the molecular O2 interstitial defect in amorphous InGaO (In/Ga = 1/1) (net charge 0, triplet molecular O2, not bound to a metal through either O) was studied in DFT (r2SCAN) (remark: a learned potential made the glass), where its O–O bond length equals 1.211 angstrom, its maximum harmonic wavenumber ν̃_max of the defect atoms, host held fixed equals 1521 cm⁻¹ and its average Bader charge of those O atoms equals -0.08 e. molecular O2 trapped interstitially in an amorphous In/Ga/Zn oxide, In:Ga:Zn = 3:1:2 (charge -1, as a superoxide ion, with O bonded to In at 2.35 Å, In at 2.50 Å, and O bonded to Ga at 2.28 Å, In at 2.34 Å) was studied in DFT (r2SCAN) (remark: a learned potential made the glass), where its O–O bond length equals 1.314 angstrom, its maximum harmonic wavenumber ν̃_max of the defect atoms, host held fixed equals 1190 cm⁻¹ and its average Bader charge of those O atoms equals -0.41 e.